Simulation summary

Task: estimate the PBEsol + non-self-consistent spin-orbit coupling on rescaled r2SCAN geometries result for HfSi2 in Cmcm.
Answer: Fermi-level density of states D(E$_{F}$) of the bulk crystal 0.231 states/(eV atom)